DFT results

When the reaction MoOCl4 → MoOCl3* + Cl* on NiSi(010) without adsorbates, in the Pnma convention that takes b as the shortest axis (1.13 nm² supercell, gas pressure 10 Pa) is calculated with transition-state theory on r²SCAN+rVV10 (remark: this method missed its lab check on sticking probabilities; a structure isn't fully relaxed; the path was followed in a higher electronic state; the slab has a lower form), the Arrhenius activation energy of the reaction from the adsorbed state (250 °C) is 0.36 eV, the log10 of the prefactor of the reaction from the adsorbed state in s⁻¹ (250 °C) is 12.2, the log10 of the rate constant of the reaction from the adsorbed state in s⁻¹ (250 °C) is 8.7, the log10 of the reverse rate constant in s⁻¹ (250 °C) is 6.4 and the log10 of the forward rate per site in s⁻¹, ignoring the reverse reaction (250 °C) is 4.2.